LiAsBr4 [#12] | PBE+D3(BJ) | bulk modulus: 17 GPa
HgZnTe2 [#115] | PBEsol (remark: doubtful: so small a gap may close between the k-points) | theoretical band gap: 0.07 eV